DFT results

B hopping along Si⁰-Si¹⁺-O at a thick rough Si(001)/SiO2 interface, model C (entry 45: Si-Si 2.35 Å, Si-O-Si 143°) was studied in HSE06 (VASP, on a learned potential's structure, mesh: 2), where its energy change in the hop equals -1.00 eV.

Within HSE06 (VASP, on a learned potential's structure, mesh: 2), silicon diffusion via Si⁰-Si²⁺-O at the model A SiO2/Si(001) interface (entry 32, Si-Si bond length 2.36 Å, Si-O-Si bond angle 142°) is found to have an energy change in the hop of 0.06 eV.

Within HSE06 (VASP, on a learned potential's structure, mesh: 2), Si hopping along Si³⁺-Ge(for O)-Si⁴⁺ at a Si(001)/SiO2 interface, model A (across 1: Si-O-Si 118°) is found to have an energy change in the hop of -0.510 eV.

Within HSE06 (VASP, on a learned potential's structure, mesh: 2), Na hopping along Si²⁺-O-Si⁴⁺ at a Si(001)/SiO2 interface, model A (across 15: Si-O-Si 142°) with charge +1 is found to have an energy change in the hop of 1.06 eV.

sulfur migrating over Si³⁺–O–Si⁴⁺ bridge no. 45 (Si–O–Si = 151°) in Si(111)/SiO2 interface model E was studied in r2SCAN (VASP, relaxed, mesh: 1, repeats: 2x1x1), where its energy change in the hop equals 0.600 eV.

Within HSE06 (CP2K, on a learned potential's structure), O migration along the Si⁰–Si²⁺–O path at the Si(001)/SiO2 interface under +3.0% strain (model A, entry 30, Si–Si bond length 2.39 Å, Si–O–Si angle 141°) is found to have an energy change in the hop of 5.21 eV.

H hopping along Si⁰-Si²⁺-O at a Si(001)/SiO2 interface, model B (entry 30: Si-Si 2.37 Å, Si-O-Si 143°) at +1.0% strain with charge +1 was studied in hybrid DFT (HSE06), where its energy change in the hop equals 0.610 eV.

Within HSE06 (CP2K, on relaxed structures, arrangements: 3, spin orbit: False), As hopping along Si⁰-Si²⁺-O at a Si(111)/SiO2 interface, model A (entry 8: Si-Si 2.41 Å, Si-O-Si 130°) is found to have an energy change in the hop of 1.09 eV.